r²SCAN+rVV10 on r²SCAN geometries gives cleavage along a (100) plane doped with Sc at Cu sites in Cu [Fm-3m, no. 225] (Sc coverage 3.92 atoms nm⁻² or 1 per 4 primitive 1×1 cells, no net cell charge, cleavage through a 1.79 Å interlayer gap) (remark: not checked against measurements) a change in unrelaxed cleavage energy per Sc atom with respect to the pristine crystal of -0.19 eV, a σ<sub>max</sub> of the rigid traction–separation curve (estimated at the r²SCAN peak position) of 23.4 GPa and a relative change in peak traction compared with the pure crystal, estimated at the r2SCAN peak opening of -7.2 %.